DFT results

Calculations on LaPdGe (P-6m2) with r²SCAN yield a volume of 22.6 Å³ per atom.

With r²SCAN, we obtain for orthorhombic Ca$_2$RhIrN$_2$ (Pmmm) a calculated band gap with spin-orbit coupling of 0.00 eV.

Calculations on monoclinic LiFeF$_3$ (P2$_1$/m) with r2SCAN+U yield a calculated least direct gap of 3.02 eV.

Calculations on orthorhombic CaYRu$_2$In$_4$ (Amm2) with r²SCAN yield a net moment of 0.02 μB per atom.

Calculations on monoclinic SrFeF$_4$ (C2/c) with r2SCAN+U yield an electrons per atom (filled shells, Fe 3d) of 6.1, a band centre from the valence band top (filled shells, Fe 3d) of -3.40 eV, an electrons per atom (filled shells, F 2p) of 5.8 and a band centre from the valence band top (filled shells, F 2p) of -4.89 eV.

With r2SCAN+U, we obtain for K4MgPu3O12 (Im-3m) an electrons per atom (filled shells, K 3p) of 6.0, a band centre from the valence band top (filled shells, K 3p) of -12.31 eV, an electrons per atom (filled shells, Pu 6d) of 1.6, a band centre from the valence band top (filled shells, Pu 6d) of -3.76 eV, an electrons per atom (filled shells, Pu 5f) of 4.7 and a band centre from the valence band top (filled shells, Pu 5f) of -2.22 eV.

Calculations on orthorhombic V$_4$O$_9$ (Pnma) with r2SCAN+U yield a states at the Fermi level per eV per atom of its element (V 3d) of 0.25 and a states at the Fermi level per eV per atom of its element (O 2p) of 0.031.

With r²SCAN, we obtain for tetragonal Y$_2$Ni$_3$PtAs$_4$ (P$\bar{4}$m2) a volume of 16.6 Å³ per atom.

With r2SCAN shifted to the HSE06 gap, we obtain for AgGeF6 (P-1) an onset of direct absorption at 1 per μm of 3.12 eV, a calculated onset above band gap of 0.06 eV, an onset of direct absorption at 10 per μm of 3.43 eV, a direct absorption at 589 nm of 0.00 per μm and an efficiency of an ideal solar cell 0.5 μm thick by direct absorption of 1.7 %.

With r2SCAN+rVV10, we obtain for CaS2O3·6H2O (P-1) a field gradient Vzz (Ca) of 1.40 ×10²¹ V/m², a field gradient's asymmetry (Ca) of 0.65, a quadrupole coupling size (Ca) of 1.38 MHz and a highest NQR line (Ca) of 0.283 MHz.

With r2SCAN+rVV10, we obtain for triclinic Sc(NH$_3$)$_2$Br$_3$ (P$\bar{1}$) a hole mass (at 4° from [1−11]) of 2.4 m_e and a hole mass (at 18° from [1−1−1]) of 7.4 m_e.

Calculations on hexagonal SrCuOSe (P6$_3$mc) with r²SCAN yield a magnetisation of 0.080 T and a spin polarisation at Fermi level of -38 %.

Calculations on rhombohedral Ca$_3$ScNi$_8$ (R3m) with r²SCAN yield a states at the Fermi level per eV per atom of its element (Ca 3d) of 0.33, a states at the Fermi level per eV per atom of its element (Sc 3d) of 0.80 and a states at the Fermi level per eV per atom of its element (Ni 3d) of 0.93.

Calculations on C10H6Cu2N4 (C2/c) with r2SCAN+rVV10 yield a bulk modulus of 16 GPa.

Calculations on orthorhombic CsCaCrF$_6$ (Imma) with r2SCAN+U yield a mean Bader basin volume (Cs) of 39.4 Å³, a mean Bader basin volume (Ca) of 11.8 Å³, a mean Bader basin volume (Cr) of 7.4 Å³ and a mean Bader basin volume (F) of 16.1 Å³.

With r²SCAN, we obtain for tetragonal NbMo$_4$Cr (P4/mmm) a site moments (Nb) of -0.07 μB and a site moments (Cr) of 1.31 μB.

Calculations on tetragonal La$_4$PSe$_3$ (I4/mmm) with r2SCAN+rVV10 yield a states at the Fermi level of 0.48 per eV per atom.

Calculations on triclinic C$_{13}$H$_{12}$Cl$_2$O$_6$Zn (P$\bar{1}$) with r2SCAN+rVV10 yield a nearest neighbours (H–C) of 1.08 Å, a nearest neighbours (C–O) of 1.27 Å, a nearest neighbours (C–Cl) of 1.78 Å and a nearest neighbours (Zn–O) of 1.99 Å.

With r²SCAN, we obtain for tetragonal Sr$_2$Pt$_3$ZnGa$_4$ (P$\bar{4}$m2) an energy of formation of -0.81 eV per atom.

With HSE06, we obtain for tetragonal NaMnInF$_6$ (P4$_2$nm) a calculated least direct gap of 4.22 eV.

With r²SCAN, we obtain for monoclinic TaNb$_3$N (P2/m) a plasma frequency of 3.94 eV, a rms Fermi velocity of 4.21 ×10⁵ m/s, a resistivity times mean free path of 14.4 ×10⁻¹⁶ Ω m², a lowest plasma frequency of 3.76 eV, a highest plasma frequency of 4.10 eV and a resistivity times mean free path along best axis of 13.2 ×10⁻¹⁶ Ω m².

Calculations on triclinic Sr$_6$Fe$_5$O$_{15}$ (P1) with r2SCAN+U shifted to the HSE06 gap yield a calculated onset above band gap of 0.06 eV, an onset of direct absorption at 10 per μm of 2.93 eV, a direct absorption at 589 nm of 5.6 per μm and an efficiency of an ideal solar cell 0.5 μm thick by direct absorption of 22.5 %.

Calculations on Sr3TiV2O9 (C2) with r2SCAN+U yield a bulk modulus of 175 GPa.

With r²SCAN, we obtain for orthorhombic CaCuIn$_2$ (Cmcm) a resistivity times mean free path along worst axis of 23.6 ×10⁻¹⁶ Ω m².